Simulation summary

the reaction HfI4(g) + 4 SiH4(g) → HfSi2(s) + 2 SiI2(g) + 8 H2(g) by rev-vdW-DF2 (remark: this method missed its lab check, putting depositions too far uphill) => electronic energy change of the reaction, ΔE 2.66 eV, reaction free energy at 200 °C with each gas at 1 bar -0.40 eV, reaction free energy at 300 °C with each gas at 1 bar -0.97 eV, reaction free energy at 400 °C with each gas at 1 bar -1.56 eV
reaction Cu(hfac)2(g) + 3 AlH3(N(CH3)3)(g) → CuAl(s) + 2 AlH2(hfac)(g) + 3 N(CH3)3(g) + 5/2 H2(g), hfac: hexafluoroacetylacetonate by rev-vdW-DF2 (remark: this method missed its lab check, putting depositions too far uphill) => electronic energy change of the reaction, ΔE -3.36 eV, reaction free energy at 200 °C with each gas at 1 bar -5.77 eV, reaction free energy at 300 °C with each gas at 1 bar -6.23 eV, reaction free energy at 400 °C with each gas at 1 bar -6.69 eV
reaction Ti(CH3)2Cp2(g) + NH3(g) → TiN(s) + 2 CpH(g) + CH3(g) + CH4(g) by r2SCAN+rVV10//rev-vdW-DF2 (remark: this method missed its lab check, putting depositions too far uphill) => electronic energy change of the reaction, ΔE 0.06 eV, reaction free energy at 200 °C with each gas at 1 bar -1.61 eV, reaction free energy at 300 °C with each gas at 1 bar -1.91 eV, reaction free energy at 400 °C with each gas at 1 bar -2.19 eV
reaction Co(Me-amd)2(g) + 1/2 (CH3)2NNH2(g) → Co(s) + 9/2 C2H4(g) + 11/6 N2(g) + 4/3 NH3(g), Me-amd: N,N'-dimethylacetamidinate by r2SCAN+rVV10//rev-vdW-DF2 (remark: this method missed its lab check, putting depositions too far uphill) => electronic energy change of the reaction, ΔE 1.70 eV, reaction free energy at 200 °C with each gas at 1 bar -3.06 eV, reaction free energy at 300 °C with each gas at 1 bar -3.95 eV, reaction free energy at 400 °C with each gas at 1 bar -4.83 eV